DFT results

- monoclinic NiPt₂Fe₃ (C2/m): HSE12s density of electronic states g(E) within roughly 0.2 eV on either side of the Fermi level 0.326 states/eV per atom, spin polarisation near the Fermi level -32.89 %, maximum local spin moment 3.528 Bohr magnetons
- orthorhombic ReVMo₂S₈ (Imm2), +2.4% biaxial strain in the (010) plane, other dimensions held: rev-vdW-DF2 calculated Eg (direct) 0.831 eV
- tetragonal Al₄Nb₃ (I4/mmm): PET-OMAD-S (machine-learned potential) elastic stiffness c11 119.5 GPa, elastic stiffness c12 134.6 GPa, elastic stiffness c13 108.6 GPa, elastic stiffness c33 172.0 GPa, elastic stiffness c44 64.40 GPa
- PdSiTe (Pca21): r2SCAN meta-GGA density of electronic states g(E) within roughly 0.4 eV on either side of the Fermi level 0.176 states/eV per atom, Voigt–Reuss–Hill shear modulus 54.10 GPa, E_Hill 138.0 GPa, VRH Poisson's ratio 0.275, polycrystalline longitudinal sound velocity 4.930 km/s, transverse sound velocity vt of the polycrystalline aggregate 2.747 km/s
- Sn2MnSe3S3 (Cm), +1.5% biaxial strain in the (001) plane: rVV10 maximum local spin moment 3.013 Bohr magnetons, E_strain 2.479 meV per atom, ⟨σ∥⟩ (tension positive) 1.069 GPa
- tetragonal ZnCo (P4/mmm): optB88-vdW (remark: doubtful) net magnetic moment μ 0.52 μB per atom
- orthorhombic InCr₂TaB₄ (Pmmm): DFT (PBEsol) density of electronic states g(E) within roughly 0.2 eV on either side of the Fermi level 0.482 states/eV per atom, Voigt–Reuss–Hill shear modulus 111.2 GPa, E_Hill 286.0 GPa, VRH Poisson's ratio 0.285, polycrystalline longitudinal sound velocity 6.369 km/s, transverse sound velocity vt of the polycrystalline aggregate 3.491 km/s
- hexagonal AlInZn₄O₇ (P6₃/mmc), -0.8% uniaxial strain along [1-100]: MACE-MPA-0 (machine-learned potential) E_strain 0.331 meV per atom, uniaxial tensile stress (negative in compression) -1.104 GPa
- triclinic Ir₂Ca₅SrO₁₂ (P1): HSE06 hybrid DFT net magnetic moment μ 0.20 μB per atom
- tetragonal TiCaO₃, -0.75% uniaxial strain along [001]: HSE06 hybrid DFT length of lattice vector a 5.374 Å, c-axis length 7.696 Å, calculated density 4.062 g/cm^3, mean NN distance 2.034 Å, shortest O–neighbor distance in the first coordination shell 1.924 Å, distance from oxygen to the furthest atom in its first coordination sphere 1.945 Å [experiment: unstrained TiCaO3 (orthorhombic perovskite, Pnma): density = 4.03 g/cm³ (from X-ray cell); unstrained TiCaO3 (tetragonal I4/mcm): a = 5.498, c = 7.783 Å (high-temperature phase, above 1498 K transition)]
- trigonal NiSn₂F₆ (P3̄), spins alternating (0001) planes: r2SCAN+rVV10 V/N 13.8 Å^3/atom
- rhombohedral Hg₄CdMg₂Te₇ (R3m): M06-HF calculated band-gap energy 5.32 eV
- hexagonal Co₃Re (P6₃/mmc): DFT (PBEsol) calculated density 13.77 g/cm^3, mean NN distance 2.472 Å, length of lattice vector a 5.012 Å, c-axis length 4.023 Å, average nearest-neighbor distance at the 12-coordinate Co site 2.490 Å
- MgHg2S2Se (I4mm): HSE06 hybrid DFT (remark: doubtful: it includes the strain energy of another functional's geometry) formation energy per atom -0.48 eV per atom
- tetragonal NiPt₅ (P4/mmm), spins alternating (001) planes: r2SCAN meta-GGA (remark: doubtful: differences from other cells or methods may come from unequal k-meshes, smearings or other settings) energy with respect to the ferromagnetically initialized state -17.27 meV per Ni atom
- orthorhombic AgCaSb (Pnma), +0.5% biaxial strain in the (001) plane: MVS calculated band-gap energy 0.55 eV
- hexagonal VHf₆Sb₂ (P6̄2m), at 6 GPa: r2SCAN meta-GGA V/N 20.1 Å^3/atom
- tetragonal CoNb₂ (I4/mcm): DFT (PBEsol) V/N 15.0 Å^3/atom
- cubic BN (F4̄3m): GFN1-xTB (tight binding) harmonic average of the effective mass of holes over crystal directions 0.743 m0
- TaNiGa (F-43m): PBEsol+DMFT largest screened d-shell local moment in the paramagnetic phase 0.000 Bohr magnetons, largest unscreened (instantaneous) d-shell local moment 1.052 Bohr magnetons
- tetragonal RuTiPb₂O₆ (P4/mmm): vdW-DF-C09 calculated band-gap energy 0.00 eV
- Au2AgCu2In (P-6m2): DFT-LDA power reflection coefficient at 589 nm 45.06 %, 589 nm refractive index 2.125, absorption index k at 589 nm 2.389, 193 nm refractive index 1.431, absorption index k at 193 nm 1.594
- orthorhombic Sn₄Ir₄MgLi (Pmm2), +1.5% biaxial strain in the (001) plane: r2SCAN+rVV10 density of electronic states g(E) within roughly 0.2 eV on either side of the Fermi level 0.414 states/eV per atom
- TaW3S5Te3 (P3m1), -2.25% biaxial strain in the (0001) plane: HSE06+D3(BJ) calculated band-gap energy 0.00 eV